First-principles data

At the harmonic transition-state theory on optB88-vdW//rev-vdW-DF2 level, the reaction NH3* → NH2* + H* on Ru(0001) precovered with 9.8 CH per nm² (1.02 nm² cell) (remark: the same calculation in rev-vdW-DF2 missed its lab check on clean surfaces' barriers; the barrier may be too high, as the path starts above the reactants' lowest state) shows a lg(k_fwd/s⁻¹) at 200 °C of 0.3, a lg(k_fwd/s⁻¹) at 300 °C of 2.4, a lg(k_fwd/s⁻¹) at 400 °C of 3.9 and a log10 k_b (s⁻¹ per site, unit coverages) at 300 °C of 1.7.
According to harmonic transition-state theory on rev-vdW-DF2, the reaction CH2C(C)CH2* → CH2C(C)CH* + H* on Mo(111) (remark: this method missed its lab check on barriers) has a lg(k_fwd/s⁻¹) at 200 °C of 9.1, a lg(k_fwd/s⁻¹) at 300 °C of 9.8, a lg(k_fwd/s⁻¹) at 400 °C of 10.3 and a log10 k_b (s⁻¹ per site, unit coverages) at 300 °C of 4.8.
According to harmonic transition-state theory on optB88-vdW//rev-vdW-DF2, N2H4(ads) → NH2NH(ads) + H(ads) on Rh(211) at a NH precoverage of 9.4 nm⁻² (1.07 nm² cell) (remark: the same calculation in rev-vdW-DF2 missed its lab check on clean surfaces' barriers; the surface itself rearranges) has a lg(k_fwd/s⁻¹) at 200 °C of 2.9, a lg(k_fwd/s⁻¹) at 300 °C of 4.5, a lg(k_fwd/s⁻¹) at 400 °C of 5.6, a log10 k_b (s⁻¹ per site, unit coverages) at 300 °C of 3.0 and a common logarithm of the reaction probability per surface collision from the gas phase at 300 °C, layer blocking not included of -5.7.